DFT results

Zr6IrSb2 in #189; BEEF-vdW (remark: doubtful: it includes the strain energy of another functional's geometry); E_f: -0.67 eV atom⁻¹
ScTaGa in P4/nmm, Sn substituting for Ga, 1 in 8; PBEsol; electronic DOS in a window of about ±0.4 eV centered on the Fermi energy: 0.706 states/eV per atom